r2SCAN, of the electrons alone, at long wavelengths gives BaLa₂O₄ (Pnma) a refractive index of 2.055 and a birefringence of 0.041.

r²SCAN gives Li₂CuSn₂ (I4₁/amd) a density of 5.56 g/cm³, an energy above competing phases of -49 meV/atom, a cohesive energy of 3.04 eV/atom and a states at Fermi level of 0.26 per eV per atom.